Computed values

Sr2AlSi3 [Imm2] was studied in r2SCAN, where its nearest-neighbour Si–Si distance equals 2.35 Å, its d_NN(Al–Si) equals 2.45 Å and its d_NN(Sr–Si) equals 3.19 Å.
Within r2SCAN+U, Np₂NiRb₃O₉ [P3̄m1] is found to have a d_NN(Np–O) of 1.98 Å, a d_NN(Ni–O) of 2.16 Å and a d_NN(Rb–O) of 2.92 Å.
C₈H₂₂CeCl₃O₃ [P1̄] was studied in r2SCAN+rVV10, where its d_NN(H–O) equals 0.98 Å, its d_NN(H–C) equals 1.09 Å, its d_NN(H–Cl) equals 2.09 Å and its d_NN(Ce–O) equals 2.45 Å.
Within r2SCAN+U, Y6PuO12 [R-3] is found to have a d_NN(Pu–O) of 2.07 Å and a d_NN(Y–O) of 2.21 Å.
BiLi₃O₃ [P1̄] was studied in r2SCAN, where its d_NN(Li–O) equals 1.87 Å and its d_NN(Bi–O) equals 2.04 Å.
In₂YSr [P4/mmm] was studied in r2SCAN, where its d_NN(Sr–In) equals 3.37 Å and its d_NN(Y–In) equals 3.37 Å.
Within r2SCAN+U, RbTlPuF6 [P-31c] is found to have a d_NN(Pu–F) of 2.16 Å, a d_NN(Tl–F) of 2.79 Å and a d_NN(Rb–F) of 2.85 Å.
Within r2SCAN+rVV10, Sn6AsTe3Se2 [C2/m] is found to have a d_NN(Sn–As) of 2.90 Å, a d_NN(Sn–Se) of 2.99 Å and a d_NN(Sn–Te) of 3.09 Å.
SrMgPt2Si2 [P-3m1] was studied in r2SCAN, where its d_NN(Pt–Si) equals 2.45 Å, its d_NN(Mg–Pt) equals 2.79 Å and its d_NN(Sr–Si) equals 3.36 Å.
Cs4ThMo4O16 [P2/c] was studied in r2SCAN, where its d_NN(Mo–O) equals 1.72 Å, its d_NN(Th–O) equals 2.35 Å and its d_NN(Cs–O) equals 2.97 Å.
Within r2SCAN, Y₃GeC [Pnma] is found to have a d_NN(Y–C) of 2.49 Å and a d_NN(Y–Ge) of 2.91 Å.
Within r2SCAN, Al₃FeMn₂ [P4/mmm] is found to have a d_NN(Fe–Al) of 2.62 Å and a d_NN(Mn–Al) of 2.63 Å.